Computed values

interstitial O in a non-crystalline In-Ga-Zn mixed oxide (In:Ga:Zn = 10:1:1 by moles of metal), at a site where it rests at charge 0 as a peroxide ion, with O bonded to Ga at 1.86 Å, In at 2.40 Å, and O bonded to Zn at 2.19 Å, In at 2.20 Å, In at 2.22 Å, Fermi level at the conduction band minimum, against ½O2 / r²SCAN (remark: a learned potential made the glass; not checked against measurements, and a related check on crystals missed; one site in one model) / formation energy (charge 0): 0.94 eV / formation energy (charge -2): -0.65 eV
adsorbed CH₂ on Rh(111) / r2SCAN+rVV10//rev-vdW-DF2 (remark: the same calculation in rev-vdW-DF2 missed its lab check; the slab's lower magnetic state isn't used) / formation energy (against CH4(g) and H2(g)): 0.62 eV
molecule of N₂ occupying an interstice of the amorphous InGaZnO₄ network, at a site beside a void where it rests at charge 0 as an N2 molecule, with N bonded to Zn at 2.20 Å, and N bonded to In at 2.60 Å, Fermi level at the conduction band minimum, against N2 gas / DD-PBE0 (remark: a learned potential made the glass; not checked against measurements; without dispersion; one site in one model) / formation energy (charge 0): 1.80 eV
an interstitial O2 molecule in amorphous In-Ga-Zn oxide (In:Ga:Zn = 3:2:1), at a site beside a void where it rests at charge 0 as a triplet O2 molecule, with O bonded to no metal, and O bonded to In at 2.58 Å, Fermi level at the conduction band minimum, against O2 gas / HISS (remark: a learned potential made the glass; not checked against measurements, and a related check on crystals missed; without dispersion; one site in one model) / formation energy (charge 0): 1.03 eV / formation energy (charge -1): -0.03 eV / formation energy (charge -2): -0.80 eV
a Ge vacancy near the interface of SiO2 on Si0.75Ge0.25(001) strained to Si, 0.5 Å into the Si0.75Ge0.25 from interface 1, at a site bonded to 1 Ge + 3 Si, Fermi level at the VBM of Si0.75Ge0.25, against Ge / r²SCAN (remark: one site in one model; includes a wider rearrangement of the stack; a lower state of another sort isn't counted; not checked against measurements) / formation energy (charge -2): 3.16 eV
Ni(CH3CH(CH3)NC(CH3)NC(CH3)CH3)(iPr-amd) adsorbed on Ni-terminated δ-Ni2Si(100) (axes b < a < c), iPr-amd: N,N'-diisopropylacetamidinate / r2SCAN+rVV10//rev-vdW-DF2 (remark: the same calculation in rev-vdW-DF2 missed its lab check; some starts fell apart, so it may be short-lived) / formation energy (against Ni(s), CH4(g), NH3(g) and H2(g)): 12.82 eV
TiHN(ads) on TiN(100) with N/Ti termination / r2SCAN+rVV10//rev-vdW-DF2 (remark: the same calculation in rev-vdW-DF2 missed its lab check) / formation energy (against Ti(s), NH3(g) and H2(g)): 0.18 eV
adsorbed CHCHCHCHCHCC on Mo(110) / r2SCAN+rVV10//rev-vdW-DF2 (remark: the same calculation in rev-vdW-DF2 missed its lab check) / formation energy (against CH4(g) and H2(g)): 5.63 eV